Computed values

Calculations on Bi$_{\mathrm{Te}}$ (next to 1 Mo and 2 Nb) in Mo$_{3}$NbSe$_{6}$Te$_{2}$ (P1) (1/4 substitution) with HSE06+D3(BJ) (remark: doubtful: the average over energy may be far from the value at the Fermi level itself, and can even change the other way) yield an electronic density of states near the Fermi level (within about 0.4 eV) of 0.132 states/eV per atom.
Calculations on the (100) surface of Ba4Sr4Ca5 (I4/m) (7.4 Å film) with DFT (PBEsol) yield a vacuum work function of 2.41 eV.
With r2SCAN meta-GGA, we obtain for the (0 0 1) surface plane of PtCaGe (P2$_{1}$/c) (7.0 Å thick layer) a surface energy σ of 1.36 J m⁻².
With SevenNet-0 (machine-learned potential), we obtain for Se substituting for P in Zr5Pb3P (P63/mcm) (1 in 4) an energy of substitution of 0.42 eV.
With r²SCAN+D3(BJ)-ATM, we obtain for As substituting for S (3-fold site) in LaCuS2 (P21/c) (1 in 16) a calculated maximum gap around the Fermi energy of 1.100 eV and a calculated ε(lowest unoccupied) − ε(highest occupied) of 0.000 eV.
Calculations on MnFeCo2As2 (Pmc21) with DFT (PBEsol) yield a total magnetic moment per atom of 0.88 Bohr magnetons per atom.
Calculations on the (0 1 0) surface plane of Sn$_{2}$CdPbTe$_{4}$ (C2/m) (11.1 Å thick layer) with r²SCAN+rVV10 yield a calculated E$_{g}$^dir of 0.410 eV.
With DFT (PBEsol), we obtain for the (1 0 1) surface plane of GaV$_{5}$Ge$_{2}$ (I4/mcm) (10.6 Å thick layer) a vacuum work function of 4.40 eV.
With r2SCAN meta-GGA, we obtain for Cr$_{\mathrm{Sn}}$ in chalcopyrite zinc tin diphosphide (I$\bar{4}$2d) (1/8 substitution) a net μ$_{spin}$ per cell of 2 μB and a largest single-site spin moment (m$_{max}$) of 2.359 μB.
With DFT (PBEsol), we obtain for Sn substituting for In in Mg4Pt2InAl (P-6m2) (1 in 4) an energy of substitution of -0.32 eV.
With r2SCAN meta-GGA, we obtain for MgRbSbBr$_{6}$ (P312) a calculated maximum gap around the Fermi energy of 3.351 eV and a calculated ε(lowest unoccupied) − ε(highest occupied) of 3.351 eV.
With HSE06 hybrid DFT, we obtain for a (100)-oriented slab of CdRb$_{2}$F$_{2}$Cl$_{2}$ (film thickness ~9 Å, plane indexed on the ordered lattice) a calculated band gap E$_{g}$ of 5.32 eV.
Calculations on a neutral C interstitial in NiCu11Sn4 (Pmm2) (32-atom cell, from the pure elements) with rMS-RPBEl (remark: doubtful: it includes the strain energy of another functional's geometry) yield a defect formation energy of 3.14 eV.
Calculations on PtCaAs (P$\bar{6}$m2) with DFT (PBEsol) yield an electronic density of states near the Fermi level (within about 0.2 eV) of 0.439 states/eV per atom and a mean Fermi velocity ⟨v$_{F}$⟩ of 6.291 10⁵ m/s.
Calculations on neutral V$_{\mathrm{Y}}$ in GaInYLa (P4mm) (simulation box of 32 atoms) with r2SCAN meta-GGA yield an electronic density of states near the Fermi level (within about 0.4 eV) of 0.604 states/eV per atom.
Measurements on undoped BaGe2 (orthorhombic, Pnma) find a band gap of 1.0 eV. With HSE06 hybrid DFT, we obtain for Pb$_{\mathrm{Ge}}$ (site 3 of 3) in BaSi2-type barium digermanide (1/32 substitution) a calculated maximum gap around the Fermi energy of 0.941 eV and a calculated ε(lowest unoccupied) − ε(highest occupied) of 0.941 eV.
With vdW-DF2, we obtain for the (1 1 0) surface plane of MoW$_{5}$ (C2/m) (12.0 Å thick layer) (remark: doubtful: it includes the strain energy of another functional's geometry) a surface energy σ of 3.10 J m⁻².
With HSE06 hybrid DFT, we obtain for a neutral Pd vacancy in K2PdF3Cl (Amm2) (28-atom cell) a calculated maximum gap around the Fermi energy of 2.196 eV, a calculated ε(lowest unoccupied) − ε(highest occupied) of 0.852 eV, a net μ$_{spin}$ per cell of 0.000 μB and a largest single-site spin moment (m$_{max}$) of 0.556 μB.
With HSE06 hybrid DFT, we obtain for Ge$_{\mathrm{Al}}$ (12-fold site) in Al$_{5}$PtTi (P4/mmm) (1/20 substitution) an energy of substitution of 0.77 eV.
With r²SCAN+rVV10+SOC, we obtain for a two-dimensional crystal of monoclinic HfTaS2Se2 (C2/m) (1 ML) a cleavage energy E$_{cl}$ of 0.34 J m⁻².
With HSE06 hybrid DFT, we obtain for the (1 1 0) surface plane of CsHSe (P2$_{1}$/m) (10.8 Å thick layer) a calculated band gap E$_{g}$ of 3.60 eV.
With r²SCAN+SOC, we obtain for a neutral H interstitial in In4NAs2Sb (R3m) (32-atom cell) an electronic density of states near the Fermi level (within about 0.4 eV) of 0.119 states/eV per atom.
Calculations on In$_{\mathrm{Pt}}$ in Pt$_{2}$B (P6$_{3}$/mmc) (1/16 substitution) with r2SCAN meta-GGA yield an electronic density of states near the Fermi level (within about 0.4 eV) of 0.381 states/eV per atom.
Calculations on a sheet of TiMoSe4 (C2/m) (2 layers) with rev-vdW-DF2 yield an electronic density of states near the Fermi level (within about 0.2 eV) of 0.613 states/eV per atom.
Calculations on neutral Pb$_{\mathrm{i}}$ in OsPbBaO$_{6}$ (P312) (simulation box of 27 atoms) with r2SCAN meta-GGA (remark: doubtful) yield a calculated maximum gap around the Fermi energy of 0.495 eV.
Calculations on Sb substituting for Sn (site 2 of 4) in Si6CSn4Ge (P1) (1 in 12) with r2SCAN meta-GGA yield an electronic density of states near the Fermi level (within about 0.4 eV) of 0.160 states/eV per atom.
Calculations on Hf5N4 (I4/m) with HSE06 hybrid DFT yield an electronic density of states near the Fermi level (within about 0.2 eV) of 0.360 states/eV per atom.
With DFT (PBEsol), we obtain for Sn$_{4}$Au$_{3}$ (C2/m) (remark: without LO-TO splitting) a highest-frequency Γ mode without LO–TO splitting of 146 cm⁻¹.
With OFR2, we obtain for As substituting for Bi in Ca2ScBiO6 (P21/c) (1 in 4) (remark: doubtful: it includes the strain energy of another functional's geometry) an energy of substitution of -1.20 eV.
Calculations on a neutral Si vacancy (9-fold site) in YRh6Si4 (P-6m2) (33-atom cell) with r2SCAN meta-GGA yield an avg. 1NN radial relaxation around the defect (+ outward, − inward) of -0.038 Å and a greatest distance moved by any host atom of 0.089 Å.
With HISS, we obtain for the (1 0 0) surface plane of Pd$_{7}$ScAs$_{2}$ (I4/mmm) (8.0 Å thick layer) a vacuum work function of 4.53 eV.
With r2SCAN meta-GGA, we obtain for ZrPd5Ga (P4/mmm) an electronic density of states near the Fermi level (within about 0.4 eV) of 0.183 states/eV per atom.